At the DFT (r2SCAN) level, Ca₂AuBi in Fm3̄m, no. 225 (ε_biax = -0.75% in the (001) plane) (remark: without LO-TO splitting) shows a highest zone-center phonon of 177 cm⁻¹.